First-principles data

crystal & space group & system & method & remark & result \\
\hline
ZrRuI$_6$ & P31m & Zr$_{I}$ (q = 0) (site 2 of 2), 24-atom cell, from the pure elements & vdW-DF-cx & doubtful: the cell isn't fully relaxed & defect formation enthalpy ΔH$_f$ 3.2 eV \\
Ag$_{13}$In$_3$ & Amm2 & - & WC & doubtful & mean density of states in a window of roughly ±0.4 eV centred on E$_F$ 0.261 states/eV per atom \\